Computed values

HfZrO4 (Pc), Si on Hf's site next to Ta on Hf's site, polar orthorhombic phase, Hf and Zr in alternate (001) planes, charge -1, atom: Ta with 7 O at 1.93 to 2.19 Å, part of the defect by r²SCAN ΔSCF (remark: such values missed their lab check, which had only other elements; the frozen core may make Ta's shifts 10 to 20% too large) → Ta 4f BE shift due to initial-state effects, relative to the Ta-on-Hf defect at q = +1 -0.87 eV